compound; space group; method; result
Ac2SnI2; R-3m; r2SCAN+rVV10; "shear modulus 12 GPa; Young's modulus 29 GPa"
CaLa8Ir4(100) surface; C2/m; r2SCAN; surface energy 0.62 J/m2
Ca3Ga2P4; C2/c; HSE06; "calculated least direct gap 1.79 eV; calculated band gap with spin-orbit coupling 1.68 eV"
DyPt8P2(001) surface; C2/m; RPBE; adsorption energy of C by RPBE 2.76 eV
Fe5B2; Cmmm; r2SCAN; "density 7.34 g/cm³; energy above competing phases 21 meV/atom; cohesive energy 5.29 eV/atom; states at Fermi level 0.35 per eV per atom"
chromium dioxide(101) surface; Pnma; r2SCAN; work function 6.41 eV
BaCe2O4(100) surface; Pnma; r2SCAN; surface energy 0.74 J/m2
chalcopyrite MgSnAs2; -; derived from HSE06, and from the study of doping limits (r2SCAN, against HSE06's band edges); span between the two doping limits 1.21 eV
LaB2O4Cl; P-1; HSE06; calculated least direct gap 6.69 eV
BiTiNbO6; Pna21; HSE06; calculated band gap 3.69 eV
SrSiTeO6; P312; r2SCAN; formation energy -2.32 eV/atom
La5Te7(001) surface; C2/m; r2SCAN+rVV10; surface energy 0.53 J/m2